Computed values

According to ωB97M-V//ωB97X-D3(BJ), CFI₂⁺ formation from gas-phase CHFI₂ (e⁻ + CHFI₂ → CFI₂⁺ + H + 2e⁻) has a thermochemical threshold energy at 0 K of 11.68 eV.
At the r2SCAN-D4//ωB97X-D3(BJ) level, the gas-phase dissociative ionization e⁻ + GeCl3(OiPr) → GeCl2(OiPr) + Cl⁺ + 2 e⁻ (remark: not checked against measurements) shows a thermochemical threshold energy at 0 K of 16.79 eV.